Simulation summary

Within HSE06 with spin–orbit coupling, AlAs/AlP on Al0.9375Ga0.0625As0.3125P0.6875(001) is found to have an electron barrier from the first layer into the second of -0.229 eV, a hole barrier from the first layer into the second of 0.590 eV, a calculated first layer's gap of 1.77 eV and a calculated second layer's gap of 2.13 eV.
the AlSb/In$_{0.625}$Ga$_{0.375}$P$_{0.5}$Sb$_{0.5}$ heterojunction on a (001) GaSb substrate was studied in HSE06 with spin–orbit coupling, where its electron barrier from the first layer into the second equals -0.735 eV, its hole barrier from the first layer into the second equals -0.0949 eV, its calculated first layer's gap equals 1.46 eV and its calculated second layer's gap equals 0.627 eV.
the In$_{x}$Al$_{1-x}$Sb (x = 0.125)/InAs heterojunction on a (001) InAs substrate was studied in HSE06 with spin–orbit coupling, where its electron barrier from the first layer into the second equals -1.36 eV, its hole barrier from the first layer into the second equals 0.340 eV, its calculated first layer's gap equals 1.32 eV and its calculated second layer's gap equals 0.300 eV.
Within a dielectric-dependent hybrid with spin–orbit coupling, the PbTiO$_{3}$/SrSnO$_{3}$ heterojunction on a (001) Ba$_{0.5}$Ca$_{0.5}$Hf$_{0.5}$Ti$_{0.5}$O$_{3}$ substrate (remark: this method failed a lab check: barrier for electrons) is found to have an electron barrier from the first layer into the second of 0.349 eV.
Within HSE06 with spin–orbit coupling, the In$_{0.9375}$Al$_{0.0625}$As$_{0.9375}$Sb$_{0.0625}$/In$_{0.8125}$Al$_{0.1875}$As$_{0.75}$Sb$_{0.25}$ heterojunction on a (001) GaSb substrate is found to have an electron barrier from the first layer into the second of 0.208 eV, a hole barrier from the first layer into the second of -0.0723 eV, a calculated first layer's gap of 0.298 eV and a calculated second layer's gap of 0.434 eV.
Within HSE06 with spin–orbit coupling, the Si$_{1-x}$Ge$_{x}$ (x = 0.78125)/Ge$_{1-x}$Sn$_{x}$ (x = 0.09375) heterojunction on a (001) Ge substrate is found to have an electron barrier from the first layer into the second of -0.0198 eV, a hole barrier from the first layer into the second of -0.334 eV, a calculated first layer's gap of 0.813 eV and a calculated second layer's gap of 0.459 eV.
Within HSE06 with spin–orbit coupling, the In$_{0.5625}$Al$_{0.1875}$Ga$_{0.25}$As$_{0.625}$P$_{0.375}$/In$_{x}$Ga$_{1-x}$As (x = 0.625) heterojunction on a (001) InP substrate is found to have an electron barrier from the first layer into the second of -0.397 eV, a hole barrier from the first layer into the second of -0.236 eV, a calculated first layer's gap of 1.17 eV and a calculated second layer's gap of 0.536 eV.
the ZnO/Mg$_{0.375}$Cd$_{0.0625}$Zn$_{0.5625}$O heterojunction on a (10−10) ZnO substrate was studied in HSE06 with spin–orbit coupling, where its electron barrier from the first layer into the second equals 0.303 eV, its calculated first layer's gap equals 2.47 eV and its calculated second layer's gap equals 3.08 eV.
Within HSE06 with spin–orbit coupling, the Al$_{x}$Ga$_{1-x}$N (x = 0.125)/In$_{0.1875}$Al$_{0.6875}$Ga$_{0.125}$N heterojunction on a (0001) GaN substrate is found to have an electron barrier from the first layer into the second of 0.0925 eV, a calculated first layer's gap of 3.47 eV and a calculated second layer's gap of 3.78 eV.
Within HSE06 with spin–orbit coupling, the In$_{x}$Ga$_{1-x}$As (x = 0.3125)/In$_{0.125}$Ga$_{0.875}$As$_{0.75}$Sb$_{0.25}$ heterojunction on a (001) GaAs substrate is found to have an electron barrier from the first layer into the second of 0.216 eV, a hole barrier from the first layer into the second of -0.341 eV, a calculated first layer's gap of 0.878 eV and a calculated second layer's gap of 0.754 eV.
the In$_{0.25}$Al$_{0.1875}$Ga$_{0.5625}$As/Al$_{0.75}$Ga$_{0.25}$As$_{0.75}$Sb$_{0.25}$ heterojunction on a (001) GaAs substrate was studied in HSE06 with spin–orbit coupling, where its electron barrier from the first layer into the second equals 0.217 eV, its hole barrier from the first layer into the second equals -0.0465 eV, its calculated first layer's gap equals 1.26 eV and its calculated second layer's gap equals 1.44 eV.
the In$_{x}$Ga$_{1-x}$As (x = 0.5625)/In$_{x}$Al$_{1-x}$As (x = 0.5625) heterojunction on a (001) InP substrate was studied in HSE06 with spin–orbit coupling, where its electron barrier from the first layer into the second equals 0.456 eV, its hole barrier from the first layer into the second equals 0.236 eV, its calculated first layer's gap equals 0.601 eV and its calculated second layer's gap equals 1.29 eV.
Within HSE06 with spin–orbit coupling, the In$_{x}$Ga$_{1-x}$Sb (x = 0.25)/Al$_{x}$Ga$_{1-x}$Sb (x = 0.5) heterojunction on a (001) GaSb substrate is found to have an electron barrier from the first layer into the second of 0.487 eV, a hole barrier from the first layer into the second of 0.297 eV, a calculated first layer's gap of 0.400 eV and a calculated second layer's gap of 1.18 eV.
Within a dielectric-dependent hybrid with spin–orbit coupling, the K$_{x}$Ag$_{1-x}$NbO$_{3}$ (x = 0.5)/NaTa$_{x}$Nb$_{1-x}$O$_{3}$ (x = 0.25) heterojunction on a (001) SrTiO$_{3}$ substrate (remark: this method failed a lab check: barrier for electrons) is found to have an electron barrier from the first layer into the second of 0.366 eV.
In0.625Al0.1875Ga0.1875As/In0.4375Al0.375Ga0.1875As on InP(001) was studied in HSE06 with spin–orbit coupling, where its electron barrier from the first layer into the second equals 0.247 eV, its hole barrier from the first layer into the second equals 0.0967 eV, its calculated first layer's gap equals 0.856 eV and its calculated second layer's gap equals 1.20 eV.
the β-Ga$_{2}$O$_{3}$/β-(Al$_{x}$Ga$_{1-x}$)$_{2}$O$_{3}$ (x = 0.375) heterojunction on a (001) β-Ga$_{2}$O$_{3}$ substrate was studied in a dielectric-dependent hybrid with spin–orbit coupling, where its electron barrier from the first layer into the second equals 0.633 eV, its calculated first layer's gap equals 5.04 eV and its calculated second layer's gap equals 5.71 eV.
Within HSE06 with spin–orbit coupling, CdSe/Cd0.5625Mg0.4375S0.5Se0.5 on Zn0.125Cd0.875Se(001) is found to have an electron barrier from the first layer into the second of 0.559 eV, a hole barrier from the first layer into the second of 0.489 eV, a calculated first layer's gap of 1.37 eV and a calculated second layer's gap of 2.42 eV.
the GaAs$_{1-x}$Sb$_{x}$ (x = 0.75)/In$_{0.1875}$Al$_{0.25}$Ga$_{0.5625}$As$_{0.5}$Sb$_{0.5}$ heterojunction on a (001) InP substrate was studied in HSE06 with spin–orbit coupling, where its electron barrier from the first layer into the second equals -0.00208 eV, its hole barrier from the first layer into the second equals 0.289 eV, its calculated first layer's gap equals 0.634 eV and its calculated second layer's gap equals 0.921 eV.
Within HSE06 with spin–orbit coupling, the In$_{x}$Ga$_{1-x}$P (x = 0.625)/In$_{0.3125}$Al$_{0.5625}$Ga$_{0.125}$As heterojunction on a (001) In$_{0.375}$Al$_{0.625}$As substrate is found to have an electron barrier from the first layer into the second of 0.219 eV, a hole barrier from the first layer into the second of -0.0969 eV, a calculated first layer's gap of 1.48 eV and a calculated second layer's gap of 1.60 eV.
the Si$_{1-x}$Ge$_{x}$ (x = 0.9375)/Si$_{0.875}$Ge$_{0.03125}$Sn$_{0.09375}$ heterojunction on a (001) Si substrate was studied in HSE06 with spin–orbit coupling, where its electron barrier from the first layer into the second equals -0.383 eV, its hole barrier from the first layer into the second equals 0.563 eV, its calculated first layer's gap equals 0.498 eV and its calculated second layer's gap equals 0.678 eV.
the Al$_{x}$Ga$_{1-x}$As (x = 0.5)/In$_{x}$Al$_{1-x}$P (x = 0.3125) heterojunction on a (001) GaAs substrate was studied in HSE06 with spin–orbit coupling, where its electron barrier from the first layer into the second equals -0.387 eV, its hole barrier from the first layer into the second equals 0.517 eV, its calculated first layer's gap equals 1.96 eV and its calculated second layer's gap equals 2.09 eV.
Within HSE06 with spin–orbit coupling, CdS0.1875Se0.8125/InP0.875Sb0.125 on GaSb(110) (remark: this method failed a lab check: barrier for electrons) is found to have an electron barrier from the first layer into the second of -0.0495 eV.
Zn0.3125Cd0.6875Se/Cd0.875Mg0.125S0.625Se0.375 on InP(001) was studied in HSE06 with spin–orbit coupling, where its electron barrier from the first layer into the second equals 0.0152 eV, its hole barrier from the first layer into the second equals 0.388 eV, its calculated first layer's gap equals 1.56 eV and its calculated second layer's gap equals 1.96 eV.
Within a dielectric-dependent hybrid with spin–orbit coupling, the NaTaO$_{3}$/LaScO$_{3}$ heterojunction on a (001) SmScO$_{3}$ substrate (remark: this method failed a lab check: barrier for electrons) is found to have an electron barrier from the first layer into the second of 2.26 eV.
GaAs0.4375Sb0.5625/Al0.625Ga0.375As0.5Sb0.5 on InP(001) was studied in HSE06 with spin–orbit coupling, where its electron barrier from the first layer into the second equals 0.505 eV, its hole barrier from the first layer into the second equals 0.360 eV, its calculated first layer's gap equals 0.693 eV and its calculated second layer's gap equals 1.56 eV.
Within HSE06 with spin–orbit coupling, the Al$_{x}$Ga$_{1-x}$As (x = 0.6875)/Al$_{x}$Ga$_{1-x}$As (x = 0.0625) heterojunction on a (001) GaAs substrate is found to have an electron barrier from the first layer into the second of -0.220 eV, a hole barrier from the first layer into the second of -0.361 eV, a calculated first layer's gap of 1.95 eV and a calculated second layer's gap of 1.37 eV.
Within HSE06 with spin–orbit coupling, the Zn$_{0.125}$Cd$_{0.5625}$Mg$_{0.3125}$S/Zn$_{0.5625}$Cd$_{0.375}$Mg$_{0.0625}$S heterojunction on a (001) Hg$_{0.0625}$Mg$_{0.9375}$S substrate is found to have an electron barrier from the first layer into the second of 0.130 eV, a hole barrier from the first layer into the second of -0.243 eV, a calculated first layer's gap of 2.81 eV and a calculated second layer's gap of 2.70 eV.
Within a dielectric-dependent hybrid with spin–orbit coupling, the LaAlO$_{3}$/SrTiO$_{3}$ heterojunction on a (001) NaTa$_{0.75}$Nb$_{0.25}$O$_{3}$ substrate (remark: this method failed a lab check: barrier for electrons) is found to have an electron barrier from the first layer into the second of -1.74 eV.
the GaP/AlP heterojunction on a (001) GaAs$_{0.6875}$P$_{0.3125}$ substrate was studied in HSE06 with spin–orbit coupling, where its electron barrier from the first layer into the second equals -0.402 eV, its hole barrier from the first layer into the second equals 0.624 eV, its calculated first layer's gap equals 1.79 eV and its calculated second layer's gap equals 2.01 eV. Measurements on the interface of AlP with GaP (zincblende) find a valence band offset of 0.55 eV (GaP's edge is the higher).
Within HSE06 with spin–orbit coupling, the InAs$_{1-x}$P$_{x}$ (x = 0.875)/In$_{x}$Al$_{1-x}$As (x = 0.3125) heterojunction on a (001) GaAs$_{0.75}$Sb$_{0.25}$ substrate is found to have an electron barrier from the first layer into the second of 0.604 eV, a hole barrier from the first layer into the second of 0.0378 eV, a calculated first layer's gap of 1.26 eV and a calculated second layer's gap of 1.90 eV.
Within a dielectric-dependent hybrid with spin–orbit coupling, PbZrO3/SrZr0.75Sn0.25O3 on PbZrO3(001) (remark: this method failed a lab check: barrier for electrons) is found to have an electron barrier from the first layer into the second of 1.36 eV.
the In$_{0.0625}$Al$_{0.1875}$Ga$_{0.75}$As/In$_{x}$Al$_{1-x}$As (x = 0.375) heterojunction on a (001) InP substrate was studied in HSE06 with spin–orbit coupling, where its electron barrier from the first layer into the second equals 0.351 eV, its hole barrier from the first layer into the second equals 0.351 eV, its calculated first layer's gap equals 0.909 eV and its calculated second layer's gap equals 1.61 eV.